Calculated properties

Formula  Space group  Case  Functional  Remark  Result
CsRbV2P4  F-43m  -  HSE06 hybrid DFT  -  ΔH_f -0.35 eV per atom
SnPbSi2CGe3  Cm  -  r2SCAN meta-GGA  -  ΔH_f 0.35 eV per atom
SnMg3O4  P-4m2  -  GGA-PBEsol  -  ΔH_f -2.13 eV per atom
Cd4S3Se  P3m1  -  r2SCAN meta-GGA  -  volume 26.2 Å³ per atom
Ga3AlP2Bi2  Amm2  -  PET-OMat-S (machine-learned potential)  -  ΔH_f -0.10 eV per atom
KRhSe2  R3m  (0001) in-plane biaxial strain of +3%  r2SCAN meta-GGA  without LO-TO splitting  top zone-centre optical mode 227 cm⁻¹
CaSnS2  P4/mmm  -  WC  -  ΔH_f -1.35 eV per atom
Heusler Co2FeSn  -  -  r2SCAN meta-GGA  -  mean density of states in a window of roughly ±0.2 eV centred on E_F 0.145 states/eV per atom; spin polarisation of the electronic states near the Fermi level 97.77 %; maximum local spin moment 3.206 μ_B
LaRu2SiGeN  I4mm  -  PET-OMat-S (machine-learned potential)  -  volume 16.9 Å³ per atom
Pb4SnTe5  R-3m  (0001) plane strained biaxially by -3%, remaining dimensions unchanged  MACE-MPA-0 (machine-learned potential)  -  energy relative to the unstrained structure 17.35 meV per atom; average in-plane stress (tensile positive) -2.818 GPa
Zn5Se4Te  I-4m2  (100) in-plane biaxial strain of -1%  Stillinger-Weber (force field)  -  min. optical phonon freq. at Γ (imag. as negative) 52.19 cm⁻¹
TiPtGe  P63mc  -  SOGGA  -  volume 15.6 Å³ per atom